PBEsol predicts that AgInCuSn (Pm, No. 6) (-2.4% biaxial strain in the (001) plane) (remark: doubtful) has an average of the two in-plane principal stresses (tension taken as positive) of -1.867 GPa.
LDA gives ordered Ge0.125Si0.875 (R3m, No. 160) (-4.5% biaxial strain in the (0001) plane) an average of the two in-plane principal stresses (tension taken as positive) of -10.68 GPa.